According to r²SCAN, RhGa₂ [Pnma, No. 62] has a volume-normalized absorption cross section of a small nanosphere in water (400–700 nm) of 11 μm²/μm³ and a volume-normalized absorption cross section of a small nanosphere in water (700–1350 nm) of 4.6 μm²/μm³. At the r2SCAN+U level, AgNi₂RuO₆ [R3, No. 146] shows a silver 4d occupation number per atom of 9.3, an occupied Ag 4d band center relative to the valence band maximum of -3.79 eV, a nickel 3d occupation number per atom of 8.2, an occupied Ni 3d band center relative to the valence band maximum of -2.98 eV, a ruthenium 4d occupation number per atom of 5.6 and an occupied Ru 4d band center relative to the valence band maximum of -4.41 eV. According to r2SCAN+rVV10 shifted to the HSE06 gap, KInBrCl [P4mm, No. 99] has a n_⊥c (λ = 589 nm) of 2.52 and a n_c(589 nm) of 2.11. According to r2SCAN+rVV10, Tl3OAt [P63/mmc] has an average partial charge on thallium by Bader partitioning of 0.57 e, an average partial charge on oxygen by Bader partitioning of -1.18 e and an average partial charge on astatine by Bader partitioning of -0.51 e. According to r²SCAN, Sr2AgAuP2 [P-6m2] has an opaque-surface solar absorptance α_sol of 63 %, a T_lum (film thickness 10 nm) of 32 %, an energy width ΔE of the hyperbolic window of 0.00 eV and an average interband contribution to Im(ε) in the 800–2500 nm range of 4.5. At the r2SCAN+U level, La₂Mn₃Sb₃O₁₄ [C2/m, No. 12] shows an electron effective mass m_n* (density of states) of 2.2 mₑ, a CB effective density of states at 300 K of 8e+19 cm^-3, a gap to the next-higher conduction band in the same spin channel of 1.57 eV, an energy separation to the opposite-spin conduction band minimum of 0.52 eV, a hole effective mass of 2.6 mₑ and a hole DOS effective mass of 1.8 mₑ. According to r²SCAN, NbRu6In5 [Cmmm] has a Drude plasma energy ħΩ_p of 4.11 eV, a square root of the mean-square Fermi velocity of 4.23 ×10⁵ m/s, a product of resistivity and mean free path of 13.4 ×10⁻¹⁶ Ω m², a minimum plasma energy ħω_p of 3.66 eV, a highest plasma frequency ω_p in any direction of 4.73 eV and a best-axis ρλ of 10.7 ×10⁻¹⁶ Ω m². At the r2SCAN+rVV10 level, PdRh₂Te₆ [C2/m, No. 12] shows a real permittivity ε′ at 633 nm of 7.2 and an Im(ε) at 633 nm of 24.